PBE predicts that InGa4P5 (Imm2) has a frequency of the lowest Γ-point optical mode (negative values denote imaginary frequencies) of 67.55 1/cm.
PET-OMAD-S+D3(BJ) (machine-learned potential) predicts that HfSn2Se6 (C2/m) has a volume of 23.6 Å3/atom.
PBEsol gives the (111) surface of Cu (Fm-3m) (12.4 Å film) a work function Φ of 5.00 eV. As measured, it has a work function of 4.86 eV (single crystal, (111) face, photoelectric).
LDA predicts that a V_{Al}⁰ center (site 2 of 3) in GaAl₆BP₈ (P4̄2m) (32-atom supercell, elemental reference states) (remark: doubtful: it includes the strain energy of another functional's geometry) has an E_f of 5.03 eV.
r2SCAN gives MgZn3O4 (P3m1) a unit-cell parameter a of 3.252 angstrom and a cell length c of 10.36 angstrom.
r2SCAN+rVV10 gives an ultrathin sheet of WMoSeTe₃ (Pm) (3 ML) (remark: doubtful) a CBM depth below vacuum of 4.49 eV.
HSE06@PBE gives Rb₂SiBrI₅(100) (I4mm) (thickness t = 15.8 Å) a CBM depth below vacuum of 5.10 eV.
rev-vdW-DF2 predicts that an ultrathin sheet of GeSb₂STe₃ (R3m) (1 layer thick) has an electron effective mass of 0.11 m_0.
MS2 predicts that rocksalt zinc monoxide has a calculated Eg of 0.91 eV. In experiments on ZnO (P63mc), the band gap is 3.37 eV (300 K).
PBE+D3(BJ) predicts that ZrSSe (C2/m) has a volume of 23.2 Å3/atom.
r2SCAN+D3(BJ)-ATM gives an ultrathin sheet of delta-gallium monoselenide (P6₃mc) (1 layer thick) a hole effective mass (harmonic mean over directions) of 2.518 m_0.
r2SCAN predicts that the (0001) face of quartz (silicon(IV) oxide) (P3₂21) (thickness t = 9.1 Å) has a surface formation energy of 2.59 J m-2. Measurements on SiO2 (quartz, P3121) find a mean surface energy of 0.78 J/m² (powder).
PBEsol gives a Sn_{As} center (site 3 of 3) in Al₆PAs₃Sb₂ (P1) (substitution level 1/6) (remark: doubtful: it includes the strain energy of another functional's geometry) a substitution energy E_sub of 2.01 eV.
PBE gives In₂GaSb₃(112̄0) (P3m1) (thickness t = 9.0 Å) a CBM depth below vacuum of 3.67 eV.
SevenNet-l3i5+D3(BJ) (machine-learned potential) gives In₆Te₅S (Cm) a VRH shear modulus G of 10.98 GPa, a Young's modulus (Voigt–Reuss–Hill average) of 28.69 GPa, a highest Γ-point phonon frequency of the simulation cell of 218.5 1/cm and a VRH Poisson's ratio of 0.307.
MACE-MPA-0+D3(BJ) (machine-learned potential) gives ScBi₂AlO₆ (R3) a heat of formation of -2.46 eV/atom.
LDA predicts that Cd₄Zn₂SeSTe₄ (C2) has a longitudinal sound speed in the polycrystalline material of 3.642 km s⁻¹, a S-wave velocity of the polycrystalline material of 1.760 km s⁻¹ and a Debye temperature (elastic) of 193.5 K.
PBEsol gives CoNiGeSi(010) (Pmc2₁) (thickness t = 11.6 Å) a work function Φ of 4.37 eV.
SevenNet-0 (machine-learned potential) predicts that TiGeSi(100) (Fdd2) (thickness t = 3.7 Å) has a surface formation energy of 1.31 J m-2.
PBEsol predicts that a Si_{Ge} center in argutite (germanium(IV) oxide) (substitution level 1/8) has a unit-cell parameter a of 4.398 angstrom, a cell length c of 2.861 angstrom, a ⟨d⟩ from the doped site to its 6 NNs of 1.814 angstrom and a relative change in mean atomic volume of -2.148 %.
PBE+D3(BJ) predicts that an ultrathin sheet of WTeS (C2/m) (2 ML) has an average nearest-neighbor distance ⟨dNN⟩ of 2.506 angstrom, a vertical distance between the top and bottom atoms of 10.54 angstrom and a mean interlayer spacing ⟨d⟩ of 6.628 angstrom.
r2SCAN predicts that ZrCuSi₂ (P4/nmm) ((001) biaxial strain ε∥ = -1%, ordered-cell indexing) has a density of states within about 0.4 eV of the Fermi energy of 0.319 states/eV per atom.
PBEsol predicts that IrCo₅(010) (Cmmm) (thickness t = 15.8 Å) has a net magnetic moment μ of 1.40 Bohr magnetons per atom.
PBEsol gives a V_{Hf}⁰ center in m-hafnium(IV) oxide (24-atom host supercell) a total magnetization of the cell of 4 μB and a highest spin magnetic moment among all atomic sites of 0.754 μB.
LAK predicts that Y₄O₄TeSe (Cmmm) (remark: doubtful: it includes the strain energy of another functional's geometry) has an energy of mixing ΔE_mix (reference states: Y₂O₂Te and Y₂O₂Se, both in space group I4/mmm) of 6.594 meV/atom.
PBEsol predicts that CuSn₄(110) (Ccce) (thickness t = 5.6 Å) has an average nearest-neighbor distance ⟨dNN⟩ of 2.661 angstrom, a film thickness (nucleus to nucleus) of 4.484 angstrom and a shortest nearest-neighbor distance of 2.640 angstrom.
MACE-MPA-0 (machine-learned potential) predicts that the (001) surface of LaNbO4 (I41/a) (11.7 Å film) has a surface formation energy of 0.68 J m-2.
SevenNet-l3i5 (machine-learned potential) gives Sc₂TaNbO₈ (P1) a VRH shear modulus G of 57.96 GPa, a Young's modulus (Voigt–Reuss–Hill average) of 147.3 GPa, a highest Γ-point phonon frequency of the simulation cell of 766.9 1/cm and an energy of mixing ΔE_mix (reference states: ScTaO₄ and ScNbO₄, both in space group Pc) of 0.402 meV/atom.
PBEsol predicts that Sn₂GeSTe₂(112̄0) (P3m1) (thickness t = 6.3 Å) has an average nearest-neighbor distance ⟨dNN⟩ of 2.663 angstrom, a film thickness (nucleus to nucleus) of 4.311 angstrom and a shortest nearest-neighbor distance of 2.447 angstrom.
PBEsol+D3(BJ) predicts that a Hg_{Ga} center in GaAl₃P₃As (Pmm2) (substitution level 1/4) has a calculated maximum bandgap in the neighbourhood of the Fermi energy of 1.132 eV and a calculated gap between the highest occupied and lowest unoccupied levels of 0.000 eV.
revTPSS predicts that silver indium ditelluride(110) (I4̄2d) (thickness t = 9.1 Å) has an ionization energy of 5.22 eV.
MACE-MPA-0 (machine-learned potential) gives PtCuAl₂ (P2₁) a heat of formation of -0.66 eV/atom.